Calculations on a surface As atom (bonded to 2 Ga, and to O of the adsorbate; 0.2 Å above the adsorbate-free surface's top heavy atom) beside adsorbed atomic O on pristine GaAs (110) facet (surface coverage 0.74 nm⁻²) with HSE06 ΔSCF on r²SCAN+rVV10 geometries (remark: its lab check passed, but had no case like this; a bond of the surface opens) yield a ΔBE(As 3d5/2) vs. the substrate peak of 0.52 eV.